* Ni₅Ge (Cmmm): PET-OMat-S (machine-learned potential) volume 11 Å³ per atom